Simulation summary

Hf-Ni-Cu-In compound HfNiCuIn (F-43m, #216), biaxial ε_∥ = -2%, (001) plane by optB86b-vdW → density of states within about 0.2 eV of the Fermi level 0.426 states/eV per atom, mean Fermi velocity 4.268 10⁵ m/s, energy relative to the unstrained cell 4.978 meV/atom, mean in-plane stress, positive in tension -2.766 GPa
ScRh2Ni (P4/mmm), on the lattice of ScRh2Pt by HSE → density of states within about 0.2 eV of the Fermi level 0.543 states/eV per atom, spin polarisation near the Fermi level -31.29 %, largest spin moment on one atom 1.067 μB
RbMoSeO6 (P312, #149), uniaxial strain ∥ [11-20]: +3%, transverse dimensions constant by WC → density of states within about 0.2 eV of the Fermi level 0.198 states/eV per atom
Sn3S5Te (Cm), on the lattice of W3S5Te by mBEEF → density of states within about 0.2 eV of the Fermi level 0.304 states/eV per atom